Simulation summary

Task: estimate the MACE-MPA-0 (machine-learned potential) result for As1 Ba3 H3 Mg3 N2 (R3, rhombohedral).
Answer: incompressibility 43 GPa

Task: estimate the HSE result for HfNb2Mo (P4/mmm).
Answer: incompressibility 164 GPa

Q: What does DFT-LDA give for In1 O1 Sn3 (Pm-3m, cubic)?
A: The volume is 21.9 Å³/atom.

Task: estimate the r²SCAN result for Al3 Nb5 (Cmmm, orthorhombic).
Answer: volume 17.1 Å³/atom

Task: estimate the PET-OMat-S (machine-learned potential) result for Mo6 Nb1 Ta1 Ti4 (Cm, monoclinic).
Answer: volume 16.3 Å³/atom

Task: estimate the RPA@r²SCAN result for H2 S1 Sr2 (P-3m1, trigonal).
Answer: heat of formation -1.39 eV atom⁻¹

Q: What does PBEsol+SOC give for Fe1 Nb1 Ta1 (Imma, orthorhombic)?
A: The D(E) averaged from about 0.2 eV below to about 0.2 eV above EF is 1.116 states/eV per atom.

Task: estimate the vdW-DF3-opt2 result for Mo2 Nb1 W1 (Ama2, orthorhombic).
Answer: D(E) averaged from about 0.4 eV below to about 0.4 eV above EF 0.756 states/eV per atom and ΔE_mix vs. Pm-3n Nb3W and Pm-3n Mo3W -27.39 meV/atom

Q: What does DFT-LDA give for MgNi3S4 (P-43m)?
A: The D(E) averaged from about 0.2 eV below to about 0.2 eV above EF is 0.783 states/eV per atom.

Q: What does r²SCAN give for B1 S3 Y1 (C2/m, monoclinic)?
A: The volume is 18.2 Å³/atom.

Task: estimate the rMS-RPBEl result for Al5 P1 Sb4 (R3m, rhombohedral).
Answer: hole eff. mass (directional harmonic avg.) 0.237 m₀

Task: estimate the r²SCAN result for TiAgCu4 (F-43m) (+3% shear strain between [001] and [110]).
Answer: D(E) averaged from about 0.2 eV below to about 0.2 eV above EF 0.653 states/eV per atom, E_strained − E_unstrained 3.010 meV/atom and σ_shear 2.368 GPa

Task: estimate the HSE result for Hf2AgCu (P4mm).
Answer: Debye temperature derived from elastic moduli 275.2 K

Q: What does BEEF-vdW give for In1 Ni2 Sn1 (P-6m2, hexagonal) (remark: doubtful)?
A: The ΔE_mix vs. P63/mmc NiSn and P63/mmc NiIn is -0.642 meV/atom.

Task: estimate the DFT-LDA result for Cd3 Sn1 Te4 (I-42m, tetragonal) (remark: without LO-TO splitting).
Answer: highest phonon wavenumber at q = 0 (without LO–TO splitting) 155 cm⁻¹

Task: estimate the r²SCAN result for La1 P1 Pd1 (P63/mmc, hexagonal).
Answer: lowest ω_opt(Γ) (< 0 if imaginary) 78.10 cm⁻¹

Q: What does GGA-PBEsol give for N1 P1 S1 (I212121, orthorhombic)?
A: The lowest ω_opt(Γ) (< 0 if imaginary) is 101.6 cm⁻¹, the orientationally averaged electronic relative permittivity εr,∞ is 5.279 and the zero-frequency electronic refractive index (directional average) is 2.297.

Q: What does HSE12s give for N2 S1 Sb1 Ti4 (P-6m2, hexagonal)?
A: The calculated band-gap energy is 0.00 eV.

Task: estimate the HSE result for Cu4 K1 Nb2 S8 Tl1 (Pm, monoclinic) (ε_biax = +2% in the (100) plane, all other strains zero).
Answer: calculated smallest direct gap 2.520 eV

Task: estimate the r²SCAN result for Ag1 Cd2 Ga1 Te4 (I-42m, tetragonal).
Answer: CBM effective mass 0.08 m₀

Task: estimate the r²SCAN+SOC result for Be2 Cd1 Te5 Zn2 (R3m, rhombohedral).
Answer: hole eff. mass (directional harmonic avg.) 0.314 m₀

Q: What does r²SCAN give for Au3 Ti1 (R-3m, rhombohedral)?
A: The volume is 17.5 Å³/atom.

Q: What does rev-vdW-DF2 give for Ca1 Cu4 In1 (F-43m, cubic) (remark: doubtful: it includes the strain energy of another functional's geometry)?
A: The heat of formation is -0.19 eV atom⁻¹.

Q: What does GGA-PBEsol give for Cu2 Ir3 La1 (P6/mmm, hexagonal)?
A: The volume is 16.4 Å³/atom.

Q: What does GGA-PBEsol give for Mo1 Nb1 Ru1 Zr1 (F-43m, cubic)?
A: The electrical resistivity at 300 K is 16.2 μΩ cm.

Q: What does GGA-PBEsol give for C3 Ge1 Si3 Sn1 (R3m, rhombohedral)?
A: The D(E) averaged from about 0.2 eV below to about 0.2 eV above EF is 0.140 states/eV per atom, the shear modulus (VRH average) is 74.78 GPa, the polycrystalline Young's modulus (Hill) is 190.6 GPa, the elastic stiffness constant C11 is 242.4 GPa, the elastic stiffness constant C12 is 60.95 GPa and the elastic stiffness constant C13 is 88.30 GPa.

Q: What does mBEEF give for Cd3Sc3As3SeS2 (Cm)?
A: The volume is 28.0 Å³/atom.

Task: estimate the HISS result for Mo3 N4 Nb1 (I4/mmm, tetragonal).
Answer: volume 9.9 Å³/atom

Task: estimate the HSE result for Ca1 Cu4 Sb2 (R-3m, rhombohedral).
Answer: calculated band-gap energy 0.00 eV

Q: What does r²SCAN+D3(BJ) give for As1 F1 S1 Se4 (P1, triclinic) (remark: doubtful)?
A: The static dielectric constant ε0 is 7.8.

Q: What does r²SCAN give for Ca1 Pt2 Y1 (P4/mmm, tetragonal)?
A: The volume is 21.1 Å³/atom.

Task: estimate the TM result for BaSn2 (P63/mmc).
Answer: D(E) averaged from about 0.4 eV below to about 0.4 eV above EF 0.347 states/eV per atom